Computed values

[DD-PBE0 on HSE06 geometries] monoclinic HfO2 (space group P21/c), Si on Hf's site next to W on Hf's site, charge 0, spin 1, about C1 symmetry, nucleus: O with 1 W at 2.03 Å and 2 Hf at 2.03 to 2.12 Å, 2.03 Å from the atom with the most spin: isotropic ¹⁷O hyperfine coupling a = 2.02 MHz, axial ¹⁷O hyperfine coupling b (A∥ = a + 2b) = -2.64 MHz, quadrupole coupling eQVzz/h of ¹⁷O = -2.97 MHz, net spin on the atom (in its Voronoi cell) = 0.077 electrons
[HSE06] low quartz (SiO2), Ir_Si, charge -1, spin 1, about C2 symmetry, nucleus: O with 2 Si at 1.60 to 1.62 Å, 4.34 Å from the atom with the most spin, mean of 2 alike: isotropic ¹⁷O hyperfine coupling a = -1.21 MHz, axial ¹⁷O hyperfine coupling b (A∥ = a + 2b) = -0.38 MHz, quadrupole coupling eQVzz/h of ¹⁷O = -4.96 MHz, field-gradient asymmetry η = 0.38, net spin on the atom (in its Voronoi cell) = 0.004 electrons, net p spin on the atom (in its PAW sphere) = 0.003 electrons
[PBEsol on HSE06 geometries] ordered Hf0.5Zr0.5O2 (space group Pc), Ga_Hf-Ta_Hf pair, polar orthorhombic phase, Hf and Zr in alternate (001) planes, charge -1, spin 1/2, about C1 symmetry, nucleus: O with 1 Ga at 2.06 Å, 2 Zr at 2.16 to 2.29 Å and 1 Ta at 2.25 Å, 2.25 Å from the atom with the most spin: isotropic ¹⁷O hyperfine coupling a = 0.91 MHz, axial ¹⁷O hyperfine coupling b (A∥ = a + 2b) = -3.46 MHz, quadrupole coupling eQVzz/h of ¹⁷O = -2.10 MHz, net spin on the atom (in its Voronoi cell) = 0.036 electrons
[DD-PBE0 on HSE06 geometries] α-quartz GeO2, N_O-H_i pair, charge +1, spin 1/2, about C1 symmetry, nucleus: O with 2 Ge at 1.74 to 1.75 Å, 3.16 Å from the atom with the most spin: isotropic ¹⁷O hyperfine coupling a = -1.58 MHz, axial ¹⁷O hyperfine coupling b (A∥ = a + 2b) = -2.03 MHz, quadrupole coupling eQVzz/h of ¹⁷O = -7.38 MHz, net spin on the atom (in its Voronoi cell) = 0.009 electrons
[DD-PBE0 on HSE06 geometries] ZnO, Cu_Zn-Li_Zn pair, charge 0, spin 1, about Cs symmetry, nucleus: O with 1 Cu at 1.90 Å and 3 Zn at 2.02 to 2.04 Å, 1.9 Å from the atom with the most spin, mean of 2 alike: isotropic ¹⁷O hyperfine coupling a = -23.6 MHz, axial ¹⁷O hyperfine coupling b (A∥ = a + 2b) = -18.4 MHz, quadrupole coupling eQVzz/h of ¹⁷O = -4.56 MHz, net spin on the atom (in its Voronoi cell) = 0.239 electrons
[r2SCAN on HSE06 geometries] alpha-Al2O3, Li_Al, charge -1, spin 1/2, about C1 symmetry, nucleus: O with 3 Al at 1.79 to 1.90 Å and 1 Li at 1.90 Å, 2.95 Å from the atom with the most spin (remark: in a test radical the isotropic part was over 25% off the all-electron value): isotropic ¹⁷O hyperfine coupling a = -4.15 MHz, axial ¹⁷O hyperfine coupling b (A∥ = a + 2b) = -5.34 MHz
[DD-PBE0 on HSE06 geometries] baddeleyite (ZrO2), N_O-Y_Zr pair, charge +3, spin 1/2, on the O site with 3 Zr at a mean 2.09 Å, about C1 symmetry, nucleus: O with 1 N at 1.34 Å and 3 Zr at 2.28 to 2.58 Å, 1.34 Å from the atom with the most spin: isotropic ¹⁷O hyperfine coupling a = -19.8 MHz, axial ¹⁷O hyperfine coupling b (A∥ = a + 2b) = -32.7 MHz, quadrupole coupling eQVzz/h of ¹⁷O = -11.4 MHz, net spin on the atom (in its Voronoi cell) = 0.175 electrons
[DD-PBE0 on HSE06 geometries] HfSiO4 (space group I4_1/amd), La_Hf-Y_Hf pair, charge 0, spin 1, about C1 symmetry, nucleus: O with 1 Si at 1.60 Å, 1 Y at 2.29 Å and 1 La at 2.38 Å, 5.39 Å from the atom with the most spin (remark: the defect's images may have set the spin's place): isotropic ¹⁷O hyperfine coupling a = -9.66 MHz, axial ¹⁷O hyperfine coupling b (A∥ = a + 2b) = -30.9 MHz, quadrupole coupling eQVzz/h of ¹⁷O = -6.68 MHz, net spin on the atom (in its Voronoi cell) = 0.370 electrons
[HSE06] rutile TiO2, Os_Ti, charge +1, spin 3/2, about D2h symmetry, nucleus: O with 3 Ti at 1.89 to 2.01 Å, 4.61 Å from the atom with the most spin, mean of 4 alike: isotropic ¹⁷O hyperfine coupling a = -0.25 MHz, axial ¹⁷O hyperfine coupling b (A∥ = a + 2b) = -0.20 MHz, net spin on the atom (in its Voronoi cell) = 0.002 electrons, net p spin on the atom (in its PAW sphere) = 0.002 electrons
[HSE06] MgO, Al_Mg-Vac_Mg pair, charge 0, spin 1/2, about Cs symmetry, nucleus: O with 6 Mg at 2.08 to 2.16 Å, 2.92 Å from the atom with the most spin, mean of 2 alike (remark: HSE06, which gave the structure, may spread the hole too far; its structure isn't quite that of the measured centre): isotropic ¹⁷O hyperfine coupling a = -2.30 MHz, axial ¹⁷O hyperfine coupling b (A∥ = a + 2b) = -5.23 MHz, quadrupole coupling eQVzz/h of ¹⁷O = -0.71 MHz, field-gradient asymmetry η = 0.46, net spin on the atom (in its Voronoi cell) = 0.029 electrons, net s spin on the atom (in its PAW sphere) = 0.001 electrons
[r2SCAN on HSE06 geometries] beta-Ga2O3 (space group C2/m), Au on Ga's site, charge -1, spin 1/2, on the Ga site with 6 O at a mean 2.00 Å, about C1 symmetry, nucleus: O with 2 Ga at 1.81 to 1.91 Å and 1 Au at 2.15 Å, 2.15 Å from the atom with the most spin (remark: in a test radical the isotropic part was over 25% off the all-electron value): isotropic ¹⁷O hyperfine coupling a = -73.1 MHz, axial ¹⁷O hyperfine coupling b (A∥ = a + 2b) = -22.0 MHz
[PBEsol on HSE06 geometries] cubic Y2O3, Vac_O-Vac_Y pair, charge -2, spin 1/2, on the Y site with 6 O at a mean 2.28 Å, about C1 symmetry, nucleus: O with 4 Y at 2.28 to 2.30 Å, 4.58 Å from the atom with the most spin: isotropic ¹⁷O hyperfine coupling a = -10.8 MHz, axial ¹⁷O hyperfine coupling b (A∥ = a + 2b) = -1.31 MHz, quadrupole coupling eQVzz/h of ¹⁷O = -1.05 MHz, net spin on the atom (in its Voronoi cell) = 0.036 electrons